Simulation summary

Task: estimate the transition-state theory on optB88-vdW//r2SCAN+rVV10 result for the reaction [C7H8N]* + HfCl4 → Cl* + [C7H8N]HfCl3 at a full inhibitor layer of p-toluidine (bound by toluidine + OH* → C7H8N* + H2O; 4.2 per nm²) on amorphous HfO2 surface with an OH density of 6.7 nm⁻² (surface cell area 1.19 nm², p = 10 Pa) (remark: not checked against measurements; an unconfirmed saddle; one patch of a glass that a learned potential made; with estimated vibrations).
Answer: log10 of the site-normalized net reaction rate in s⁻¹ at 150 °C, with competing channels neglected -10.5, log10 of the site-normalized net reaction rate in s⁻¹ at 250 °C, with competing channels neglected -8.8 and log10 of the site-normalized net reaction rate in s⁻¹ at 350 °C, with competing channels neglected -7.6

Q: What does transition-state theory on rev-vdW-DF2//r2SCAN+rVV10 give for the reaction Ru(cymene)(chd) → Ru(cymene)* + chd* (Ru(cymene)(chd) = (1,3-cyclohexadiene)(p-cymene)ruthenium) at a full inhibitor layer of acetylacetone (enol) (bound by Hacac → C5H7O2* + ½ H2; 3.4 per nm²), less one molecule per cell, on TiN(100) (clean surface) (surface cell area 1.78 nm², p = 10 Pa) (remark: not checked against measurements; from a constrained structure, not a true saddle; its electronic state is in doubt; the final products' energy is unknown; with estimated vibrations)?
A: The log10 of the site-normalized net reaction rate in s⁻¹ at 150 °C, with competing channels neglected is -58.1, the log10 of the site-normalized net reaction rate in s⁻¹ at 250 °C, with competing channels neglected is -47.5 and the log10 of the site-normalized net reaction rate in s⁻¹ at 350 °C, with competing channels neglected is -40.2.